1. orthorhombic Zr₂CuGeSi₃ (space group Cmcm), O interstitial (Oᵢ): r2SCAN change of the cell's net moment with one O atom added 0.00 μB